First-principles data

With PBEsol, we obtain for trigonal HfNbCN (P3m1, #156) a lattice constant a of 3.100 Å, a lattice constant c of 5.381 Å, a density of 11.03 g/cm³ and a mean distance to the nearest neighbour of 2.220 Å.
With r²SCAN, we obtain for monoclinic Ta₃V₃B₈ (Cm, #8) ((001)-plane biaxial strain: -3.6%) a lattice constant a of 13.51 Å, a lattice constant b of 2.945 Å, a lattice constant c of 6.500 Å, a density of 10.29 g/cm³, a mean distance to the nearest neighbour of 1.963 Å and a shortest distance from Ta to its first shell of neighbours of 2.272 Å.
Calculations on monoclinic KHAs₂O₆ (P2₁/c, #14) ((100)-plane biaxial strain: +2.4%) with PBE yield a lattice constant a of 6.093 Å, a lattice constant b of 10.06 Å, a lattice constant c of 9.581 Å, a density of 3.249 g/cm³, a mean distance to the nearest neighbour of 1.708 Å and a shortest distance from O to its first shell of neighbours of 1.011 Å.
Calculations on rhombohedral Zn₇S₂Se₅ (R3m, #160) (+2.25% [0001] uniaxial strain) with PBE yield a lattice constant a of 3.978 Å, a lattice constant c of 70.12 Å, a density of 4.753 g/cm³, a mean distance to the nearest neighbour of 2.442 Å, a shortest distance from Zn to its first shell of neighbours of 2.383 Å and a longest distance from Zn to its first shell of neighbours of 2.516 Å.
With PBEsol, we obtain for monoclinic Fe₄PtNi₃ (C2/m, #12) ((001)-plane biaxial strain: +1%) a lattice constant a of 8.905 Å, a lattice constant b of 5.103 Å, a lattice constant c of 4.377 Å, a density of 10.59 g/cm³, a mean distance to the nearest neighbour of 2.494 Å and a shortest distance from Pt to its first shell of neighbours of 2.552 Å.
Calculations on monoclinic ordered RbCuCl₁.₅Br₁.₅ (Cm, #8) (+1% [100] uniaxial strain) with PBEsol yield a lattice constant a of 12.27 Å, a lattice constant b of 6.857 Å, a lattice constant c of 6.135 Å, a density of 4.145 g/cm³, a mean distance to the nearest neighbour of 2.571 Å and a shortest distance from Cl to its first shell of neighbours of 2.307 Å.
Calculations on Sn2GeSi (P3m1) (+1.5% biaxial strain in the (0001) plane) with PBE yield a lattice constant a of 4.392 Å, a lattice constant c of 7.081 Å, a density of 4.746 g/cm³, a mean distance to the nearest neighbour of 2.664 Å, a shortest distance from Sn to its first shell of neighbours of 2.648 Å and a longest distance from Sn to its first shell of neighbours of 2.701 Å.
Calculations on PtNi3Ge2Si2 (Pm) (+1% biaxial strain in the (100) plane) with PBE yield a lattice constant a of 5.377 Å, a lattice constant b of 3.504 Å, a lattice constant c of 5.919 Å, a density of 8.527 g/cm³, a mean distance to the nearest neighbour of 2.368 Å and a shortest distance from Pt to its first shell of neighbours of 2.476 Å.
Calculations on CoNiGeSi (P21) (-1% biaxial strain in the (001) plane) with PBEsol yield a lattice constant a of 4.460 Å, a lattice constant b of 4.480 Å, a lattice constant c of 4.570 Å, a density of 7.942 g/cm³, a mean distance to the nearest neighbour of 2.324 Å and a shortest distance from Co to its first shell of neighbours of 2.291 Å.
Calculations on tetragonal manganese(IV) oxide (P4₂nm, #102) (at 4 gigapascals) with r²SCAN yield a lattice constant a of 4.364 Å, a lattice constant c of 2.847 Å, a density of 5.325 g/cm³, a mean distance to the nearest neighbour of 1.854 Å, a shortest distance from Mn to its first shell of neighbours of 1.854 Å and a longest distance from Mn to its first shell of neighbours of 1.882 Å. Experimentally, MnO2 (pyrolusite, P42/mnm) at ambient pressure has a density of 5.233 g/cm³.
With PBEsol, we obtain for cubic Ca₃In (Fm3̄m, #225) ((111)-plane biaxial strain: +0.75%) a lattice constant a of 7.963 Å, a density of 3.092 g/cm³, a mean distance to the nearest neighbour of 3.421 Å, a shortest distance from In to its first shell of neighbours of 3.417 Å, a longest distance from In to its first shell of neighbours of 3.458 Å and a strain normal to the (111) plane of -0.217 %. Experiment gives unstrained Ca3In (Fe3Al type (D0_3), Fm-3m) a = 7.86 Å.
With r²SCAN, we obtain for trigonal TiGeSi₂O₈ (P3m1, #156) (at 5 gigapascals) a lattice constant a of 5.340 Å, a lattice constant c of 9.133 Å, a density of 2.243 g/cm³, a mean distance to the nearest neighbour of 1.642 Å, a shortest distance from Si to its first shell of neighbours of 1.594 Å and a longest distance from Si to its first shell of neighbours of 1.616 Å.
Calculations on hexagonal MgGa₂SiO₆ (P6̄m2, #187) (at 1.5 gigapascals) with PBE yield a lattice constant a of 3.181 Å, a lattice constant c of 11.77 Å, a density of 4.635 g/cm³, a mean distance to the nearest neighbour of 1.832 Å, a shortest distance from Ga to its first shell of neighbours of 1.942 Å and a longest distance from Ga to its first shell of neighbours of 1.942 Å.
Calculations on tetragonal Mn₂FeNi (P4/mmm, #123) (-0.75% [110] uniaxial strain) with PBE yield a lattice constant a of 2.864 Å, a lattice constant c of 11.49 Å, a density of 7.910 g/cm³, a mean distance to the nearest neighbour of 2.466 Å, a shortest distance from Ni to its first shell of neighbours of 2.503 Å and a longest distance from Ni to its first shell of neighbours of 2.517 Å.
With PBEsol, we obtain for MgCd3Hg3Te7 (R3m) (-1% biaxial strain in the (0001) plane) a lattice constant a of 4.555 Å, a lattice constant c of 79.17 Å, a density of 6.502 g/cm³, a mean distance to the nearest neighbour of 2.798 Å, a shortest distance from Hg to its first shell of neighbours of 2.805 Å and a longest distance from Hg to its first shell of neighbours of 2.822 Å.
With PBE, we obtain for BaSrRu2O6 (P4/mmm) (-2% uniaxial strain along [110]) a lattice constant a of 3.983 Å, a lattice constant c of 8.033 Å, a density of 6.819 g/cm³, a mean distance to the nearest neighbour of 2.150 Å, a shortest distance from O to its first shell of neighbours of 1.984 Å and a longest distance from O to its first shell of neighbours of 2.032 Å.